- dissociation of adsorbed HCO into adsorbed CH and O on the C-covered, Si-terminated Mo3Si(110) surface (11.1 C nm⁻²), 1.35 nm² cell: r2SCAN+rVV10//rev-vdW-DF2 (remark: the same calculation in rev-vdW-DF2 missed its lab check on clean surfaces' barriers; the surface itself rearranges; the layer rearranges into a lower form than its reference; the layer has a lower arrangement that the search missed; counts from the reactant's rearranged layer; may include a further rebuilding of the surface) activation barrier from the adsorbed reactant 1.05 eV
- reaction Ir(EtCp)(chd)* → Ir(chd)* + (EtCp)* on Ir(111) precovered with 7.4 O per nm², 1.61 nm² cell, chd: 1,3-cyclohexadiene: optB88-vdW//rev-vdW-DF2 (remark: the same calculation in rev-vdW-DF2 missed its lab check on clean surfaces' barriers; includes a transfer of charge that depends on the cell, and is probably overstated; an adsorbed state may be short-lived; only an estimate, as no saddle converged) activation barrier from the adsorbed reactant 0.68 eV
- reaction Ru(chd)(CO)3* → Ru(chd)(CO)2* + CO* on Al-terminated RuAl(100) precovered with 14.9 Al per nm², 1.61 nm² cell, chd: 1,3-cyclohexadiene: r2SCAN+rVV10//rev-vdW-DF2 (remark: the same calculation in rev-vdW-DF2 missed its lab check on clean surfaces' barriers; the surface itself rearranges; the saddle has no imaginary mode on a rigid slab; the layer is metastable; the top lies below the separated reactants or products) activation barrier from the adsorbed reactant -0.09 eV
- the reaction Si2H6* → 2 SiH3* on Co/Si-terminated CoSi(100) precovered with 1.9 (Cp) per nm², 1.56 nm² cell: r2SCAN+rVV10//rev-vdW-DF2 (remark: the same calculation in rev-vdW-DF2 missed its lab check on clean surfaces' barriers; it may split as it lands; the slab's lower magnetic state isn't used) activation barrier from the adsorbed reactant 0.61 eV
- dissociation of adsorbed SiH3CH3 into SiH2CH3* and H* on Si-terminated CoSi2(111) bearing 3.6 CO per nm², 1.12 nm² cell: r2SCAN+rVV10//rev-vdW-DF2 (remark: the same calculation in rev-vdW-DF2 missed its lab check on clean surfaces' barriers) activation barrier from the adsorbed reactant 0.52 eV, reverse activation barrier from the separately adsorbed products 1.32 eV, energy of the transition state less that on the clean surface, both relative to the gas 0.20 eV
- reaction HfHCp(NH)Cl* → HfH(NH)Cl* + (Cp)* on Hf/N-terminated HfN(100): RPBE//rev-vdW-DF2 (remark: a much lower path may exist) activation barrier from the adsorbed reactant 1.69 eV
- CH2NH* → CH2* + NH* step on Al-terminated D0₂₃ ZrAl3(110): r2SCAN+rVV10//rev-vdW-DF2 (remark: the same calculation in rev-vdW-DF2 missed its lab check) activation barrier from the adsorbed reactant 1.00 eV, energy of the transition state relative to the gas-phase reactant -0.92 eV
- cleavage of Al(CH3)2Cl2* into Al(CH3)2Cl* and Cl* on the Al/Cu-terminated (101) surface of θ-phase CuAl2: r2SCAN+rVV10//rev-vdW-DF2 (remark: the same calculation in rev-vdW-DF2 missed its lab check) activation barrier from the adsorbed reactant 0.20 eV
- the reaction HCOOH* → COOH* + H* on Ru(0001) precovered with 5.9 Cl per nm², 1.02 nm² cell: r2SCAN+rVV10//rev-vdW-DF2 (remark: the same calculation in rev-vdW-DF2 missed its lab check on clean surfaces' barriers) activation barrier from the adsorbed reactant 0.76 eV, reverse activation barrier from the separately adsorbed products 1.04 eV, energy of the transition state less that on the clean surface, both relative to the gas 0.69 eV
- dissociation of adsorbed SiH2I2 into SiHI2* and H* on Si-terminated NiSi2(111) bearing 7.8 CO per nm², 1.15 nm² cell: r2SCAN+rVV10//rev-vdW-DF2 (remark: the same calculation in rev-vdW-DF2 missed its lab check on clean surfaces' barriers; the surface itself rearranges; the layer rearranges into a lower form than its reference; the layer has a lower arrangement that the search missed; counts from the reactant's rearranged layer; the top may be too high, as its layer is in a higher form than the reactant's; the layer is metastable) activation barrier from the adsorbed reactant 1.03 eV
- bond-breaking step CH3CH(CH3)OH* → CH3CH(CH2)OH* + hydrogen adatom on molybdenum (110) with a preadsorbed CH2CHCHCH2 density of 1.8 nm⁻², 1.12 nm² cell: r2SCAN+rVV10//rev-vdW-DF2 (remark: the same calculation in rev-vdW-DF2 missed its lab check on clean surfaces' barriers; the layer has a lower arrangement that the search missed) activation barrier from the adsorbed reactant 0.63 eV, energy of the transition state less that on the clean surface, both relative to the gas 0.18 eV
- decomposition of SiClN(C(CH3)(NCH(CH3)2))(CH(CH3)2)* into SiN(C(CH3)(NCH(CH3)2))(CH(CH3)2)* and Cl* on the Ni/Si termination of NiSi(010) (b < a < c axis convention): r2SCAN+rVV10//rev-vdW-DF2 (remark: the same calculation in rev-vdW-DF2 missed its lab check) activation barrier from the adsorbed reactant 0.61 eV
- surface reaction MoF5_ad → MoF4_ad + F_ad on Si-terminated MoSi2(112) (tetragonal phase) in the presence of 5.6 coadsorbed I per nm², 1.24 nm² cell: rev-vdW-DF2 (remark: this method missed its lab check on clean surfaces' barriers; the surface itself rearranges; the layer rearranges into a higher form than its reference, and a lower one may exist; the search may have missed a lower arrangement of the layer; further bonds break past the saddle) activation barrier from the adsorbed reactant 0.51 eV, energy of the transition state relative to the gas-phase reactant -0.47 eV
- the reaction cyclo[CH2CH2CH2CH2CH2]* → cyclo[CH2CH2CH2CH2CH]* + H* on Si/Ti-terminated C54-TiSi2(131) (axes a < b < c): r2SCAN+rVV10//rev-vdW-DF2 (remark: the same calculation in rev-vdW-DF2 missed its lab check) activation barrier from the adsorbed reactant 0.78 eV, energy of the transition state relative to the gas-phase reactant -0.07 eV
- reaction TiCpCl3* → TiCpCl2* + Cl* on Al-terminated γ-TiAl(110) precovered with 5.8 C2H5 per nm², 1.37 nm² cell: rev-vdW-DF2 (remark: this method missed its lab check on clean surfaces' barriers; the surface itself rearranges; the layer rearranges into a higher form than its reference, and a lower one may exist; may include a further rebuilding of the surface; a lower path, on which other bonds change too, may exist) activation barrier from the adsorbed reactant 1.74 eV, energy of the transition state relative to the gas-phase reactant 1.16 eV
- dissociation of adsorbed Nb(CH3)3Cl2 into adsorbed Nb(CH2)(CH3)2Cl2 and H on the I-covered, Si-terminated NbSi2(10-12) surface (5.2 I nm⁻²), 1.53 nm² cell: optB88-vdW//rev-vdW-DF2 (remark: the same calculation in rev-vdW-DF2 missed its lab check on clean surfaces' barriers) activation barrier from the adsorbed reactant 1.39 eV, energy of the transition state relative to the gas-phase reactant 0.57 eV
- reaction Ni(tmeda)Cl2* → Ni(CH3N(CH3)CH2CHN(CH3)CH3)Cl2* + H* on Al/Ni-terminated NiAl(110) precovered with 3.0 CH3CH(CH2)CH3 per nm², 1.64 nm² cell, tmeda: tetramethylethylenediamine: r2SCAN+rVV10//rev-vdW-DF2 (remark: the same calculation in rev-vdW-DF2 missed its lab check on clean surfaces' barriers; the layer rearranges into a higher form than its reference, and a lower one may exist; may be bound too weakly, as this method favours another spin) activation barrier from the adsorbed reactant 2.58 eV, energy of the transition state relative to the gas-phase reactant 1.71 eV, energy of the transition state less that on the clean surface, both relative to the gas 0.89 eV
- the reaction CH3OH* → CH2OH* + H* on Rh(211) precovered with 9.4 CO per nm², 1.07 nm² cell: optB88-vdW//rev-vdW-DF2 (remark: the same calculation in rev-vdW-DF2 missed its lab check on clean surfaces' barriers; the barrier may be far too high, as the path may not begin at the reactant's lowest pose) activation barrier from the adsorbed reactant 1.07 eV, reverse activation barrier from the separately adsorbed products 0.26 eV, energy of the transition state less that on the clean surface, both relative to the gas 0.61 eV
- elementary step SiHI* + * → SiH* + I* on Mo5Si3(110) with Si termination: RPBE//rev-vdW-DF2 activation barrier from the adsorbed reactant 0.37 eV
- SiIOCH(CH3)2(ads) → SiOCH(CH3)2(ads) + I(ads) on Ti5Si3(0001) with mixed Si/Ti termination: r2SCAN+rVV10//rev-vdW-DF2 (remark: the same calculation in rev-vdW-DF2 missed its lab check; run without spin, with rev-vdW-DF2's change with spin added; the program warned about an electronic state) activation barrier from the adsorbed reactant 0.87 eV
- SiCl4* → SiCl3* + Cl* step on Ni-terminated δ-Ni2Si (100) (indexed with b < a < c) bearing a precoverage of 22.9 Ni per square nanometre, 1.05 nm² cell: r2SCAN+rVV10//rev-vdW-DF2 (remark: the same calculation in rev-vdW-DF2 missed its lab check on clean surfaces' barriers; may include the slab's own magnetism; the saddle is mainly another motion than the bond's breaking; further bonds break past the saddle) activation barrier from the adsorbed reactant 0.14 eV, energy of the transition state relative to the gas-phase reactant -0.95 eV
- the reaction W(cyclo[CCHCHCHCHCH])* → W* + cyclo[CCHCHCHCHCH]* on Si-terminated tetragonal WSi2(112) precovered with 14.5 Si per nm², 1.24 nm² cell: optB88-vdW//rev-vdW-DF2 (remark: the same calculation in rev-vdW-DF2 missed its lab check on clean surfaces' barriers; the surface itself rearranges; the layer rearranges into a higher form than its reference, and a lower one may exist; the search may have missed a lower arrangement of the layer) activation barrier from the adsorbed reactant 0.81 eV
- reaction HCl* → Cl* + H* on Ru/Si-terminated CsCl-type RuSi(110) precovered with 3.1 Cl per nm², 0.97 nm² cell: r2SCAN+rVV10//rev-vdW-DF2 (remark: the same calculation in rev-vdW-DF2 missed its lab check on clean surfaces' barriers; an adsorbed state may be short-lived) activation barrier from the adsorbed reactant 0.06 eV
- the reaction Ti(N(CH3)2)Cl* → TiCl* + N(CH3)2* on N/Ti-terminated TiN(100): r2SCAN+rVV10//rev-vdW-DF2 (remark: the same calculation in rev-vdW-DF2 missed its lab check; an earlier saddle may be higher) activation barrier from the adsorbed reactant 1.80 eV
- elementary step Al(CH3)F2* + * → Al(CH3)F* + F* on Ni2Al3(10-11) with Al termination: optB88-vdW//rev-vdW-DF2 (remark: the same calculation in rev-vdW-DF2 missed its lab check) activation barrier from the adsorbed reactant 0.53 eV, energy of the transition state relative to the gas-phase reactant -1.90 eV
- elementary step CHCHCH* + * → C2H2* + CH* on Pt(111): r2SCAN+rVV10//rev-vdW-DF2 (remark: the same calculation in rev-vdW-DF2 missed its lab check) activation barrier from the adsorbed reactant 1.14 eV
- the reaction SiBr2N(CH3)2* → N(CH3)2* + SiBr2* on Sc/Si-terminated ScSi(010) (axes c < a < b): rev-vdW-DF2 (remark: this method missed its lab check; only an estimate, as no saddle converged; further bonds break past the saddle) activation barrier from the adsorbed reactant 0.61 eV